First-principles data

| compound | space group | system | functional | remark | result |
|---|---|---|---|---|---|
| Tl<sub>2</sub>VSCl<sub>5</sub> | #107 | - | BLYP | - | cell volume per atom 29.7 Å³ per atom |
| CrCo<sub>2</sub> | #8 | external pressure of 4 GPa | PBEsol | - | cell volume per atom 10.1 Å³ per atom |
| Ni<sub>3</sub>P<sub>2</sub> | #115 | ε_[100] = +2%, uniaxial | PBEsol+DMFT | - | maximum dynamically screened moment of a d shell in the paramagnetic state 0.069 μ_B; maximum short-time (τ = 0) d-shell moment 1.021 μ_B; mass enhancement factor 1.219 |
| Co<sub>5</sub>Pd<sub>2</sub>Ni<sub>5</sub> | #12 | biaxial ε<sub>∥</sub> = -2%, (010) plane | PBEsol | - | DOS near E<sub>F</sub> (about ±0.4 eV) 1.151 states/eV per atom; spin polarisation of the electronic states near the Fermi level -65.25 %; highest spin moment of any atom 1.728 μ_B; strain energy 8.886 meV atom⁻¹; average in-plane stress (σ<sub>xx</sub> + σ<sub>yy</sub>)/2 (tensile > 0) -6.539 GPa |
| BaNi<sub>4</sub>O<sub>8</sub> | #166 | - | r2SCAN-L | doubtful: it includes the strain energy of another functional's geometry | formation energy per atom -1.35 eV per atom |
| GeI<sub>3</sub> | #148 | external pressure of 4 GPa | HSE06+D3 | - | calculated energy band gap 2.32 eV |
| C7H6N4S | P-1 | at 1.5 GPa | r2SCAN+D3(BJ) | - | maximum first-shell bond length around carbon 1.480 Å; volume change -9.173 % |
| ordered Mg<sub>0.2</sub>Cd<sub>0.4</sub>Hg<sub>0.4</sub>Te | #12 | - | r2SCAN | - | formation energy per atom -0.35 eV per atom |
| C<sub>14</sub>H<sub>24</sub>N<sub>2</sub>NiO<sub>15</sub>P<sub>4</sub> | #15 | biaxial ε<sub>∥</sub> = -2%, (001) plane | r2SCAN+rVV10 | - | maximum first-shell bond length around nitrogen 1.346 Å |
| Sc5Co4Sb | P4/mmm | - | mBEEF | - | total magnetic moment per atom 0.14 μB/atom |
| KAgBa<sub>2</sub>Sb<sub>2</sub> | #187 | - | HSE06 | - | calculated energy band gap 0.00 eV |
| α-quartz germanium dioxide | - | - | PBEsol | - | m<sub>e</sub>* 0.40 m0 |
| MnFe<sub>2</sub>CoNi | #42 | - | HSE12s | - | DOS near E<sub>F</sub> (about ±0.2 eV) 0.280 states/eV per atom; spin polarisation of the electronic states near the Fermi level -25.43 %; highest spin moment of any atom 3.744 μ_B |
| NaInMoF<sub>6</sub> | #149 | - | PBEsol | - | lowest zone-center optical phonon frequency (negative if imaginary) 48.57 1/cm |
| R-phase bismuth ferrite | - | sheared by +3.6% between the [0001] and [11-20] axes | HSE06 | - | average nearest-neighbor distance ⟨d<sub>NN</sub>⟩ 1.993 Å; minimum first-shell distance around Bi 2.204 Å; maximum first-shell bond length around bismuth 2.646 Å |
| MgZrZn | #129 | in the MgZrAg lattice | rev-vdW-DF2 | - | DOS near E<sub>F</sub> (about ±0.2 eV) 0.694 states/eV per atom |